Within r2SCAN+rVV10, SiMe3(OEt) adsorbed on Co(0001), with a full layer of H in fcc hollows (coverage 1.19 per nm², intact) is found to have a minimum nonbonded H(ads)···Co(surf) distance of 2.87 Å.